DFT results

- Zn2ZrHf3N2 in #8: BEEF-vdW (remark: doubtful: it includes the strain energy of another functional's geometry) mixing energy relative to Hf2ZnN and Zr2ZnN in the R-3m structure -0.855 meV per atom
- ZnZrHfN in #12: BEEF-vdW (remark: doubtful: it includes the strain energy of another functional's geometry) mixing energy relative to Hf2ZnN and Zr2ZnN in the R-3m structure -2.638 meV per atom
- Zn2Zr3HfN2 in #8: r²SCAN+SOC (remark: doubtful: it includes the strain energy of another functional's geometry) mixing energy relative to Hf2ZnN and Zr2ZnN in the R-3m structure -5.702 meV per atom